Calculated properties

## a-SiN:H ([H] = 20 at.%, cell composition Si₄₄N₆₂H₂₆), one Kr atom, TS, bottleneck of a single cell, ring of 8 Si + 8 N, center 1.32 Å from nearest unperturbed host atom, min. contact Kr–H 2.33 Å
r2SCAN+rVV10 results
remark: the glass is a bond-switching model
Bader charge on Kr: -0.02 e
max. glass-atom displacement: 1.16 Å
glass-network distortion energy ΔE_dist: 1.28 eV

## fluorinated silica glass (SiOF) at 7 at.% F (simulated as Si₃₆F₈O₆₈), one Kr atom, transition state with closest guest–host pair Kr···O at 2.88 Å, in one cell's bottleneck, bounded by a ring of 11 Si plus 11 O and centred 2.11 Å from the nearest atom of the glass without the guest
r2SCAN+rVV10 results
remark: the glass is a bond-switching model
Bader charge on Kr: 0.02 e
max. glass-atom displacement: 0.95 Å
glass-network distortion energy ΔE_dist: 0.66 eV

## organosilicate glass (SiCOH) with CH2 as a quarter of its bridges (modelled as Si32C16O48H32), one Kr atom, at one cell's bottleneck, in a ring of 12 Si, 3 C and 9 O atoms, centred 1.58 Å from the nearest atom of the undisturbed glass, closest contact Kr to H 2.45 Å, at the transition state
r2SCAN+rVV10 results
remark: the glass is a bond-switching model
Bader charge on Kr: 0.01 e
max. glass-atom displacement: 1.05 Å
glass-network distortion energy ΔE_dist: 0.35 eV

## SiO₂ (amorphous, densified), one Kr atom, transition state with closest guest–host pair Kr···O at 2.63 Å, in one cell's bottleneck, bounded by a ring of 7 Si plus 7 O and centred 1.91 Å from the nearest atom of the glass without the guest
r2SCAN+rVV10 results
remark: the glass is a bond-switching model
Bader charge on Kr: 0.01 e
max. glass-atom displacement: 0.75 Å
glass-network distortion energy ΔE_dist: 1.44 eV

## BPSG (Si₂₈B₆P₄O₇₅ model, Si:B:P = 14:3:2), one Kr atom, most favorable site in one cell, center to nearest glass atom 2.98 Å before insertion, shortest contact after insertion 3.12 Å for Kr–O, no thermal motion
r2SCAN+rVV10 results
remark: the glass is a bond-switching model
Bader charge on Kr: 0.02 e
max. glass-atom displacement: 0.15 Å
glass-network distortion energy ΔE_dist: 0.02 eV

## P2O5-SiO2 glass with an atomic ratio Si:P of 8:1 (model composition Si₃₂P₄O₇₄), one Kr atom, most favorable site in one cell, center to nearest glass atom 3.08 Å before insertion, shortest contact after insertion 3.18 Å for Kr–O, no thermal motion
r2SCAN+rVV10 results
remark: the glass is a bond-switching model
Bader charge on Kr: 0.02 e
max. glass-atom displacement: 0.12 Å
glass-network distortion energy ΔE_dist: 0.01 eV